We ran r2SCAN meta-GGA on Th3Tl5 (#63) and found that its CIE L* is 81, its a* value is -1, its CIELAB b* is 4 and its CIELAB chroma C* is 4. We ran r2SCAN meta-GGA on orthorhombic PdGe and found that its CIE L* is 79, its a* value is -2, its CIELAB b* is 1 and its CIELAB chroma C* is 2. We ran r2SCAN meta-GGA on Ti3AuZn2 (#123) and found that its CIE L* is 76, its a* value is 1, its CIELAB b* is 0.00 and its CIELAB chroma C* is 1. When BaAgAu (#187) is calculated with r2SCAN meta-GGA, the CIE L* is 80, the a* value is -3, the CIELAB b* is 4 and the CIELAB chroma C* is 5. When Mg8Ni2Pt (#12) is calculated with r2SCAN meta-GGA, the CIE L* is 86, the a* value is -3, the CIELAB b* is -1 and the CIELAB chroma C* is 3. We ran r²SCAN+rVV10 on SrFeB (P4/nmm) and found that its CIE L* is 65, its a* value is 1, its CIELAB b* is 3 and its CIELAB chroma C* is 3. We ran r2SCAN meta-GGA on K3Sr(BO3)2 (#164) and found that its CIE L* is 21, its a* value is -3, its CIELAB b* is -7 and its CIELAB chroma C* is 7. We ran r2SCAN meta-GGA on Ag7Te2S2 (#12) and found that its CIE L* is 60, its a* value is 1, its CIELAB b* is -6 and its CIELAB chroma C* is 6. We ran r2SCAN meta-GGA on Sc2MnSi2 (#127) and found that its CIE L* is 73, its a* value is -2, its CIELAB b* is 1 and its CIELAB chroma C* is 2. When Y2ScGa2 (#127) is calculated with r2SCAN meta-GGA, the CIE L* is 73, the a* value is 11, the CIELAB b* is 5 and the CIELAB chroma C* is 12. We ran r2SCAN meta-GGA on Sc6Pt2Ga (#71) and found that its CIE L* is 78, its a* value is 0.00, its CIELAB b* is 6 and its CIELAB chroma C* is 6. When La2Mg4NiCu (Amm2) is calculated with r2SCAN meta-GGA, the CIE L* is 84, the a* value is -1, the CIELAB b* is 4 and the CIELAB chroma C* is 4.